Calculated properties

ScAl [Pm-3m], Y migration by the vacancy mechanism, on Sc's site, paired with a vacancy of Sc by optB86b-vdW on r2SCAN geometries (remark: not checked against measurements; the whole cell distorts, so it may depend on the cell's size; an upper bound; activation energies built on it missed their lab check) -> activation energy for migration in three dimensions 1.60 eV, peak energy of the highest impurity–vacancy exchange step, measured from the most strongly bound impurity–vacancy pair 1.36 eV
MoN (molybdenum mononitride) [Pnma], vacancy-assisted beryllium migration, on Mo's site, paired with a vacancy of Mo, axes b < c < a by optB86b-vdW on r2SCAN geometries (remark: not checked against measurements; the perfect host can distort, which makes this less sure; a structure wasn't relaxed in its final electronic state; activation energies built on it missed their lab check) -> E_m along [010] 3.17 eV, upper limit on the migration energy for diffusion in all three dimensions 3.45 eV, peak energy of the highest impurity–vacancy exchange step, measured from the most strongly bound impurity–vacancy pair 3.17 eV
NbC [Fm-3m], Na migration by the interstitial mechanism by optB86b-vdW on r2SCAN geometries (remark: not checked against measurements; sensitive to the numerical settings) -> activation energy for migration in three dimensions 1.49 eV, highest saddle-point energy along the Na diffusion path relative to bulk Na 10.71 eV, migration barrier for purely interstitial diffusion, without occupying a host lattice site 0.83 eV
ZrC (zirconium carbide) [Fm-3m], vacancy-assisted molybdenum migration, on Zr's site, paired with a vacancy of Zr by PBEsol on r2SCAN geometries (remark: not checked against measurements; a lower path may be missing; activation energies built on it missed their lab check) -> activation energy for migration in three dimensions 5.78 eV, peak energy of the highest impurity–vacancy exchange step, measured from the most strongly bound impurity–vacancy pair 5.78 eV
V2N (divanadium nitride) [P-31m], vacancy-assisted tin migration, on V's site, paired with a vacancy of V by optB86b-vdW on r2SCAN geometries (remark: not checked against measurements; activation energies built on it missed their lab check) -> E_m along [001] 3.65 eV, upper limit on the migration energy for diffusion in all three dimensions 3.65 eV, peak energy of the highest impurity–vacancy exchange step, measured from the most strongly bound impurity–vacancy pair 3.59 eV
diffusion of the pair of substitutional Ge and a vacancy on Al sites in bulk L12 Al3Sc by r²SCAN (remark: not checked against measurements) -> migration energy (E_m) 1.22 eV
zincblende boron arsenide, V_B-mediated Ge_B diffusion, path: the lowest for long-range travel, charge -2 by GGA-PBEsol (remark: not checked against measurements) -> barrier height for migration 3.50 eV, migration volume ΔV_m = ∂E_m/∂P 2.4 Å3, dE_m/dε for in-plane biaxial strain, (001) plane (ε > 0 in tension, min. over orientations) -101 meV/%, maximum ∂E_m/∂ε_biax over orientations, (001) plane, tensile strain positive 58 meV/%, lowest (signed) strain coefficient of the migration energy among orientations, under uniaxial tension along [110] -58 meV/%, largest (most positive) strain coefficient of the migration energy among orientations, under uniaxial tension along [110] 48 meV/%
diffusion of the interstitial C along the coincidence interface of Al3Sc(111) with Si-terminated 3C-SiC(111), matched at 4:13 surface cells, rotated by 13.9°, SiC strained by 4.1% and 4.1% by GGA-PBEsol (remark: the same calculation in r2SCAN missed its lab check; an idealized interface) -> E_m along [10-1] 1.70 eV, E_m along [-12-1] 1.70 eV, lowest activation energy for migration along the boundary minus that in the bulk -0.21 eV, migration barrier in the easiest direction minus the bulk's, plus the segregation energy -0.69 eV
diffusion of the interstitial C along the Σ5 (310)[001] symmetric tilt grain boundary in θ-CuAl2 by GGA-PBEsol (remark: not checked against measurements; some host atoms leave their sites in the lowest form) -> E_m along [001] 0.50 eV, E_m along [1-30] 1.91 eV, lowest activation energy for migration along the boundary minus that in the bulk -0.22 eV, migration barrier in the easiest direction minus the bulk's, plus the segregation energy -0.49 eV
CoSi2 [Fm-3m], Cd migration by the interstitial mechanism by PBEsol on r2SCAN geometries (remark: not checked against measurements) -> activation energy for migration in three dimensions 2.78 eV, highest saddle-point energy along the Cd diffusion path relative to bulk Cd 5.88 eV
rocksalt tantalum carbide, V_Ta-mediated In_Ta diffusion, path: the lowest for long-range travel by GGA-PBEsol (remark: not checked against measurements) -> barrier height for migration 5.40 eV
ZrSiO4 [I41/amd], B migration by the interstitial mechanism, path: the lowest for long-range travel, charge -1 by HSE (remark: not checked against measurements) -> barrier height for migration 1.28 eV
ZrSi2 (zirconium disilicide) [Cmcm], vacancy-assisted titanium migration, on Zr's site, paired with a vacancy of Zr, axes c < a < b by optB86b-vdW on r2SCAN geometries (remark: not checked against measurements; activation energies built on it missed their lab check) -> E_m in the (010) plane 4.98 eV, upper limit on the migration energy for diffusion in all three dimensions 5.84 eV, peak energy of the highest impurity–vacancy exchange step, measured from the most strongly bound impurity–vacancy pair 4.98 eV
InP (indium phosphide), Cr_i migration, path: the lowest for long-range travel, charge +1 by GGA-PBEsol -> barrier height for migration 0.83 eV
HfN (hafnium nitride) [Fm-3m], vacancy-assisted cadmium migration, on Hf's site, paired with a vacancy of Hf by RPBE on r2SCAN geometries (remark: not checked against measurements; activation energies built on it missed their lab check) -> activation energy for migration in three dimensions 4.00 eV, peak energy of the highest impurity–vacancy exchange step, measured from the most strongly bound impurity–vacancy pair 1.04 eV
transport of a substitutional P atom with an accompanying vacancy on the Ni sublattice along the Σ3 (111)[1-10] symmetric tilt grain boundary of CsCl-prototype NiAl by r²SCAN (remark: not checked against measurements; a path might leave an antisite behind; a lower path may exist) -> E_m along [1-10] 2.01 eV, E_m along [11-2] 2.01 eV, lowest activation energy for migration along the boundary minus that in the bulk 0.02 eV, migration barrier in the easiest direction minus the bulk's, plus the segregation energy -1.56 eV